Simulation summary

crystal	symmetry	system	theory	remark	result	observed
WMoSSe3	P3m1	-	rVV10	-	minimum optical phonon frequency ω_min at the Γ point (imaginary modes negative) 23.85 cm⁻¹	-
Ba2BN2H	R-3m	-	r2SCAN meta-GGA	-	formation enthalpy -1.06 eV per atom	-
LuMo2Si2	#139	-	r2SCAN meta-GGA	-	minimum optical phonon frequency ω_min at the Γ point (imaginary modes negative) -117.6 cm⁻¹	-
SrAg2Te2	#139	-	PBE0	-	computed lowest direct band-gap energy E_dir 1.972 eV	-
TaW2Mo	#6	-	r2SCAN+SOC	-	atomic volume 16.3 Å^3/atom	-
Cs2SnBrCl3I2	Fmm2	+1% biaxial strain in the (100) plane	GGA-PBEsol	without LO-TO splitting	ω_max(Γ) 272 cm⁻¹	-
ordered Sn0.25Si0.75	#51	-	HSE06 hybrid DFT	-	computed E_g 0.00 eV	-
BaOsO3	#221	-	DFT-LDA	-	electronic DOS in a window of about ±0.2 eV centered on the Fermi energy 0.795 states/eV per atom	-
cubic Na3Sb	Fm-3m	-	HSE06 hybrid DFT	-	computed lowest direct band-gap energy E_dir 1.115 eV	Na3Sb (hexagonal, P63/mmc): band gap 1.1 eV (n-type photocathode)
NaCa2BiO	#123	-	SOGGA	-	Debye temperature derived from elastic moduli 343.1 K	-
LuIr3B2	P6/mmm	-	MACE-MPA-0 (machine-learned potential)	-	atomic volume 13.3 Å^3/atom	-
SmNi2P2	#69	+3% biaxial strain in the (001) plane, other dimensions held	HSE03	-	magnetization M 0.00 μB/atom	-